DFT results

rev-vdW-DF2 run on TaSe₂ (tantalum(IV) selenide) [R3̄m] finished: D(E) averaged from about 0.2 eV below to about 0.2 eV above E_F = 0.548 states/eV per atom, average band velocity magnitude at E_F = 4.978 10⁵ m/s
DFT-PBEsol run on CuHfMn₂ [P4/mmm] finished: D(E) averaged from about 0.2 eV below to about 0.2 eV above E_F = 1.060 states/eV per atom, average band velocity magnitude at E_F = 2.422 10⁵ m/s, spin polarization near the Fermi level = -52.29 %, second-order elastic constant C11 = 142.1 GPa, second-order elastic constant C12 = 145.0 GPa, second-order elastic constant C13 = 80.58 GPa
DFT-PBEsol run on C₂Ni₂Y [Fddd] finished: D(E) averaged from about 0.2 eV below to about 0.2 eV above E_F = 0.463 states/eV per atom
DFT (r2SCAN) run on Nb5MoSn2 [P-4m2], -1% biaxial strain in the (001) plane finished: D(E) averaged from about 0.2 eV below to about 0.2 eV above E_F = 0.952 states/eV per atom, strain energy = 3.962 meV atom⁻¹, average in-plane stress (tensile positive) = -3.596 GPa
r²SCAN+D3(BJ) run on ReS₄Se₂V₂ [P3m1] finished: D(E) averaged from about 0.2 eV below to about 0.2 eV above E_F = 0.461 states/eV per atom, spin polarization near the Fermi level = -22.87 %, maximum site-projected spin moment = 0.968 Bohr magnetons
hybrid DFT (HSE06) run on InCu2SnBi [C2/m], on the lattice of InAu2SnBi finished: D(E) averaged from about 0.2 eV below to about 0.2 eV above E_F = 0.346 states/eV per atom
r²SCAN+SOC run on W3Au [Pm-3n], -0.8% uniaxial strain along [111] (remark: doubtful) finished: D(E) averaged from about 0.2 eV below to about 0.2 eV above E_F = 0.643 states/eV per atom
SCAN+rVV10 run on LiLaPt2Al2 [P-3m1] finished: D(E) averaged from about 0.2 eV below to about 0.2 eV above E_F = 0.582 states/eV per atom
DFT (r2SCAN) run on D019 Ir₃Mo, biaxially strained by -1% in the (0001) plane (remark: doubtful: the average over energy may be far from the value at the Fermi level itself, and can even change the other way) finished: D(E) averaged from about 0.2 eV below to about 0.2 eV above E_F = 0.565 states/eV per atom
rMS-RPBEl run on Ag2CuAl5 [Cmmm], -2.25% biaxial strain in the (010) plane finished: D(E) averaged from about 0.2 eV below to about 0.2 eV above E_F = 0.338 states/eV per atom
vdW-DF2 run on TaHfW2 [Fm-3m], on the lattice of TaNbW2 finished: D(E) averaged from about 0.2 eV below to about 0.2 eV above E_F = 1.171 states/eV per atom, average band velocity magnitude at E_F = 5.567 10⁵ m/s, Voigt–Reuss–Hill shear modulus = 69.29 GPa, aggregate Young's modulus Y (VRH) = 188.4 GPa, second-order elastic constant C11 = 306.2 GPa, second-order elastic constant C12 = 182.2 GPa
DFT-PBEsol run on AuBaSn [P6₃/mmc] finished: D(E) averaged from about 0.2 eV below to about 0.2 eV above E_F = 1.089 states/eV per atom, Voigt–Reuss–Hill shear modulus = 16.08 GPa, aggregate Young's modulus Y (VRH) = 43.29 GPa, energy per atom referenced to the P6̄m2 structure = 23.11 meV atom⁻¹, Poisson's ratio (Hill) = 0.346, longitudinal wave speed c_L in a polycrystal = 2.894 km s⁻¹
HSE12s run on Y2Pt3PdAl2 [P3m1], -1.5% uniaxial strain along [0001] finished: D(E) averaged from about 0.2 eV below to about 0.2 eV above E_F = 0.467 states/eV per atom
vdW-DF-C09 run on Al₆CuIr₂Ni [Amm2], pressure: 5 GPa finished: D(E) averaged from about 0.2 eV below to about 0.2 eV above E_F = 0.329 states/eV per atom
WC run on Ta3W3Mo2 [Immm], +1.2% uniaxial strain along [001] finished: D(E) averaged from about 0.2 eV below to about 0.2 eV above E_F = 0.482 states/eV per atom
hybrid DFT (HSE06) run on MnPd4Cu3Ni [Fmm2], at 6 GPa finished: D(E) averaged from about 0.2 eV below to about 0.2 eV above E_F = 0.237 states/eV per atom, spin polarization near the Fermi level = -11.20 %, maximum site-projected spin moment = 4.181 Bohr magnetons